compound & space group & functional & result \\
\hline
Eu2CN2F2 & No. 164 & r2SCAN & valence-band separation E_v1 − E_v2 within the VBM spin channel 0.00 eV \\
Nb7BaO9 & No. 123 & r2SCAN & Fermi-level DOS projected onto Ba 5d orbitals (per eV per Ba atom) 0.028; Fermi-level DOS projected onto Nb 4d orbitals (per eV per Nb atom) 0.43; Fermi-level DOS projected onto O 2p orbitals (per eV per O atom) 0.031 \\